First-principles data

HSE06 gives a nearest-neighbor $\mathrm{F_{O}}$–$\mathrm{v_{O}}$ pair in monoclinic HfO$_2$ (P2$_1$/c, no. 14) (charge -2, spin 1/2, on the O site with 4 Hf at a mean 2.20 Å and the O site with 3 Hf at a mean 2.08 Å, about C1 symmetry, nucleus: Hf with 7 O at 2.06 to 2.23 Å, 3.95 Å from the atom with the most spin) (remark: hardly checked against measurements for such a metal; the orbital term is left out, and may be large; the isotropic part lacks core polarization) a ¹⁷⁷Hf Fermi contact hyperfine interaction of 21.7 MHz and a ¹⁷⁷Hf dipolar HFC A$_{dip}$ (A∥ = A$_{iso}$ + 2A_dip) of -0.79 MHz.